Within transition-state theory on HSE06-D3(BJ)//r²SCAN+rVV10, the reaction GeCl2(g) + H* → GeHCl2* (insertion in a surface bond) at a surface Si atom on (110) face of silicon capped with hydrogen atoms (surface cell area 1.25 nm²) (remark: not checked against measurements) is found to have a log10 of the reaction rate per free site in s⁻¹ from the gas at 1 Torr and 400 °C of -3.7, a log10 of the reaction rate per free site in s⁻¹ from the gas at 1 Torr and 600 °C of -2.4, a log10 of the reaction rate per free site in s⁻¹ from the gas at 1 Torr and 800 °C of -1.6, a log10 of the reaction rate per free site in s⁻¹ from the gas at 1 Torr and 1000 °C of -1.0, a log10 of the surface reaction rate constant in s⁻¹, starting from the adsorbed state, at 400 °C of 2.9 and a log10 of the surface reaction rate constant in s⁻¹, starting from the adsorbed state, at 600 °C of 5.1. ZnO (P6₃mc) (wurtzite phase, under pure shear stress on the (112̄0) plane in the [0001] direction) was studied in r²SCAN (remark: this method missed its lab check; in r2SCAN an instability sets in before the peak), where its τ_ideal (true shear stress, first peak) equals 10.2 GPa and its theoretical shear strength normalised by the shear modulus equals 0.260. The reaction NH3(g) + CH3* → NH2* + CH4(g) (exchange with a surface group; the molecule's H atom bonds to the surface group's C atom, and the rest of the molecule stays on the surface) at a surface Ga atom on otherwise clean GaN(11-20) (a neighbouring N bears H, 1.14 nm² cell) was studied in RPBE//r²SCAN+rVV10 (remark: not checked against measurements), where its adsorption energy prior to reaction, negative for binding equals -1.03 eV and its overall reaction energy, from separated reactants to separated products equals 0.23 eV. The reaction O-H* + Ru(PhEt)(Et-chd) → O-Ru(Et-chd)(PhEt·H)* (Ru(PhEt)(Et-chd) = (1-ethyl-1,4-cyclohexadiene)(ethylbenzene)ruthenium) on SiOCH, modeled as methylated amorphous SiO₂ with 2.8 Si-CH₃ and 1.4 OH per nm² (1.45 nm² supercell, gas pressure 10 Pa) was studied in transition-state theory on rev-vdW-DF2//r²SCAN+rVV10 (remark: this method missed its lab check on sticking probabilities; a lower path may exist; one patch of a glass that a learned potential made; the product can fall back, so it assumes a further step that takes 1 s; the slab may have a lower form; with estimated vibrations), where its common logarithm of the net per-site reaction rate in s⁻¹ at 150 °C, competition from other reactions ignored equals -14.9, its common logarithm of the net per-site reaction rate in s⁻¹ at 250 °C, competition from other reactions ignored equals -15.2, its common logarithm of the net per-site reaction rate in s⁻¹ at 350 °C, competition from other reactions ignored equals -15.3 and its common logarithm of the net per-site reaction rate in s⁻¹ at 450 °C, competition from other reactions ignored equals -15.4. rutile TiO2 with 4 interstitial H and 1 Ti vacancy in 8 formula units (lowest-energy arrangement identified, zero stress, space group P1, ideal rutile cell setting with a ≤ b) was studied in r²SCAN+rVV10 (remark: not checked against measurements), where its unit-cell dimension a equals 4.618 Å, its b-axis lattice constant equals 4.656 Å, its lattice constant c equals 2.949 Å, its volume per formula unit equals 31.70 Å^3 and its largest deviation of α, β or γ from 90° equals 1.1 deg. Within r²SCAN+rVV10, atomic H on mono-Cl-terminated Ge(111) (0.80/nm² coverage) (remark: not checked against measurements; distant slab atoms move, so it may depend on the cell's size; at best metastable, as a reacted form is lower in r2SCAN+rVV10) is found to have an E_slab+ads − E_slab − E_ads,free of -0.60 eV and an energy of adsorption from half an isolated H₂ molecule of 1.74 eV. Within r²SCAN, an In atom (with a share of the trapped electrons; neighbours O at 2.10, 2.17, 2.20 and 2.34 Å; nearest metal In at 2.80 Å; 3.9 Å from the defect) at interstitial H (charge -1; as a hydroxyl; nearest metals Zn at 2.5 Å, In at 2.7 Å, Ga at 2.9 Å, In at 3.0 Å and In at 3.0 Å) in InGaZnO₄ (amorphous, quench rate = 270 K/ps) (remark: a learned potential made the glass; it may ionize in a larger cell; metals trap two of the electrons, and in HSE06 such forms are almost never as stable as charge +1) is found to have a ns(defect) − ns(no defect) within the same atom's sphere of 0.13. Within a collision-limit estimate on CCSD(T)//PBE0-D3(BJ), the gas-phase reaction NbCl5(PH3) → NbCl5 + PH3 (remark: not checked against measurements) is found to have a maximum possible log10 k∞ at 200 °C, k∞ in s⁻¹ of 11.4 and a maximum possible log10 k∞ at 300 °C, k∞ in s⁻¹ of 12.5. Within LAK + Landauer transport, F impurity at the bcc Mo Σ9 (221)[11̄0] symmetric tilt GB (interstitially segregated, 1.12 solute atoms per square nanometre) (remark: the same calculation in r2SCAN missed its lab check on pure metals' clean boundaries; may not be converged) is found to have an impurity-induced excess boundary resistance (resistance × area) of -0.016 fΩ m², a resistance–area product (RA) of 0.928 fΩ m², a mean electron reflectivity of 51.7 % and a Landauer conductance divided by cross-sectional area of 0.5565 ×10¹⁵ S/m². Within r²SCAN+rVV10, polar orthorhombic (Pca21) ZrO2 with Y on 6.25% of the cation sites and compensating vacancies on 1.56% of the O sites ((111) film at -3% biaxial strain, one quasi-random Zr30Y2O63 cell) is found to have a volume per cation of 33.19 Å^3, an average polar anion displacement relative to the fluorite structure of 0.274 Å and a mean of the two in-plane normal stresses (positive in tension) of -12.0 GPa. Within optB88-vdW//rev-vdW-DF2, WI₂ (Cmce) (remark: on a k-mesh that can miss the band edges) is found to have a computed bandgap energy of 1.98 eV. Within r²SCAN, an O atom (bonded to 2 In and 1 Ga; 2.50 Å from the defect) at interstitial H (charge +1; as a hydroxyl; nearest metals Zn at 2.5 Å, In at 2.6 Å, Ga at 2.6 Å, In at 3.3 Å and Ga at 3.4 Å) in In-Ga-Zn oxide (amorphous, 4:2:3 metal atomic ratio) (remark: not checked against measurements; a learned potential made the glass; includes a lasting rearrangement of the glass; without the cell's charged background, about 0.2 eV higher per unit of positive charge; with the core hole its sign may differ) is found to have an O 1s binding energy shift in the initial-state approximation, relative to the O mean in the pristine film of 0.11 eV and an initial-state contribution to the O 1s binding energy shift, referenced to the same atom with no defect present of -0.10 eV. electron-impact cracking of Ir(PF₃)₃ gas to Ir(PF₃)₂⁺ + PF₃ + 2e⁻ was studied in r²SCAN-D4//ωB97X-D3(BJ) (remark: not checked against measurements), where its 0 K thermochemical limit for the reaction equals 9.62 eV. Within B2GP-PLYP-D3(BJ)//ωB97X-D3(BJ), the gas-phase dissociative ionization e⁻ + CoCl2(tmeda) → CoCl2⁺ + tmeda + 2 e⁻ (tmeda: tetramethylethylenediamine) (remark: not checked against measurements) is found to have a 0 K thermochemical limit for the reaction of 13.03 eV. Within r²SCAN-D4//ωB97X-D3(BJ), the gas-phase dissociative ionization e⁻ + SiMe(vinyl) → Si(vinyl) + CH3⁺ + 2 e⁻ (remark: not checked against measurements) is found to have a 0 K thermochemical limit for the reaction of 12.99 eV. An O atom (bonded to 2 Si at 1.64 to 1.68 Å with an angle of 143°; 5.7 Å from the defect's centre; 0.1 Å into the Si0.75Ge0.25 from the Si0.75Ge0.25/SiO2 interface at the channel's upper face) at interstitial H (charge -1; 1.4 Å into the amorphous SiO2 from the Si0.75Ge0.25/SiO2 interface at the channel's upper face) in a stack of HfO₂/SiO₂ gate stack on Si₀.₇₅Ge₀.₂₅(001) biaxially strained to Si was studied in PBEsol ΔSCF on HSE06 geometries (remark: atoms' shifts narrowly missed their lab check; one small model of the interface; the alloy is an ordered stand-in), where its O 1s core-level shift relative to the same atom in the defect-free structure equals -0.30 eV, its initial-state component of the O 1s CLS vs. the same atom in the defect-free cell equals -0.28 eV and its final-state contribution to the O 1s core-level shift relative to the same atom without the defect equals -0.02 eV.